{"formula": "DyVO4 (dysprosium vanadate)", "sg": "P6222", "xc": "DFT (PBEsol)", "remark": "4f moments left out", "total magnetic moment per atom [μB per atom]": 0.00}
{"formula": "Sc6WO12", "sg": "R-3", "xc": "hybrid DFT (HSE06)", "total magnetic moment per atom [μB per atom]": 0.00}
{"formula": "Ir2InP2", "sg": "I4/mmm", "xc": "r²SCAN+rVV10", "total magnetic moment per atom [μB per atom]": 0.00}
{"formula": "Y2SbTe", "sg": "P4/mmm", "xc": "DFT (r2SCAN)", "total magnetic moment per atom [μB per atom]": 0.00}
{"formula": "Ir4Cd2B3", "sg": "Imm2", "xc": "r²SCAN+rVV10", "total magnetic moment per atom [μB per atom]": 0.00}
{"formula": "UCu2Sn2", "sg": "P4/nmm", "xc": "DFT (r2SCAN)", "total magnetic moment per atom [μB per atom]": 0.00}
{"formula": "ordered Mg0.2Cd0.8Cl2", "sg": "R-3m", "xc": "r²SCAN+rVV10", "total magnetic moment per atom [μB per atom]": 0.00}
{"formula": "BaSr2Pd3", "sg": "Cmcm", "xc": "r²SCAN+rVV10", "total magnetic moment per atom [μB per atom]": 0.00}
{"formula": "Tl3OBr", "sg": "P63/mmc", "xc": "r²SCAN+rVV10", "total magnetic moment per atom [μB per atom]": 0.00}
{"formula": "Pd6B", "sg": "C2/c", "xc": "DFT (r2SCAN)", "total magnetic moment per atom [μB per atom]": 0.00}
{"formula": "Ca(N3)2", "sg": "Fddd", "xc": "hybrid DFT (HSE06)", "total magnetic moment per atom [μB per atom]": 0.00}
{"formula": "ThHf2Bi", "sg": "Cmcm", "xc": "DFT (r2SCAN)", "total magnetic moment per atom [μB per atom]": 0.00}
{"formula": "CeZrRe4", "sg": "P63mc", "xc": "DFT (PBE)", "total magnetic moment per atom [μB per atom]": 0.00}
{"formula": "Zn(NH2)2", "sg": "I-42d", "xc": "DFT (r2SCAN)", "total magnetic moment per atom [μB per atom]": 0.00}
{"formula": "ErRh3B2", "sg": "P6/mmm", "xc": "DFT (r2SCAN)", "remark": "4f moments left out", "total magnetic moment per atom [μB per atom]": 0.00}
{"formula": "MgBe2MoO6", "sg": "R-3", "xc": "r²SCAN+rVV10", "total magnetic moment per atom [μB per atom]": 0.00}